Computed values

Calculations on tetragonal intermetallic TaCu5 (101) (P4/mmm, No. 123) (film 10.5 angstroms in thickness) with DFT-r2SCAN yield an average nearest-neighbor distance ⟨dNN⟩ of 2.494 angstrom, a slab thickness between the outermost nuclei of 9.393 angstrom and a shortest nearest-neighbor distance of 2.406 angstrom.
With DFT-HSE06, we obtain for a (11-20) film of KCuTe (about 11 Å thick (on the ordered crystal's own axes), with Na for the outermost K) an ionization energy of 5.00 eV.
Calculations on monoclinic Ti6CN3 (001) (P2_1/m, No. 11) (film 8.3 angstroms in thickness) with DFT (LDA) yield an electron work function of 3.51 eV.
Calculations on Ni substituting for Co in NbIrCo4 (F-43m) (1 in 16) with PET-OMat-S (machine-learned potential) yield a substitution energy E_sub of -0.09 eV.
Calculations on the (0001) surface of Mn3Ga4 (R-3m) (13.0 Å film) with DFT-PBEsol yield an electron work function of 4.55 eV.
Calculations on the (11-20) surface of ScZrCu4Ga2 (P-6m2) (4.2 Å film) with BEEF-vdW yield an electron work function of 4.33 eV.
Calculations on the La_Ba defect in orthorhombic barium platinum gallium antimonide Ba2Pt4Ga3Sb (C222, No. 21) (1/6 substitution) with r2SCAN+D3(BJ)-ATM yield a substitution energy E_sub of -0.81 eV.
With PET-OMAD-S (machine-learned potential), we obtain for tetragonal intermetallic BaLa3 (P4/mmm, No. 123) (remark: doubtful: it relaxed to a cell whose proportions differ from the given one's by over 8%) a heat of formation of 0.10 eV/atom.
Calculations on monoclinic Cd4Te2SSe (Cm, No. 8) with OFR2 yield a CBM effective mass of 0.09 m_e.
With AM05, we obtain for orthorhombic zirconium zinc carbide Zr2ZnC (001) (Cmcm, No. 63) (film 9.1 angstroms in thickness) a N(E) within ~0.2 eV of EF of 0.665 states/eV per atom.
With vdW-DF3-opt2, we obtain for monoclinic intermetallic LaRuSn (C2/m, No. 12) a N(E) within ~0.4 eV of EF of 0.524 states/eV per atom.
With DFT (LDA), we obtain for the (100) surface of FeRh2Sn (I4/mmm) (8.2 Å film) a net magnetization of 0.93 μB per atom.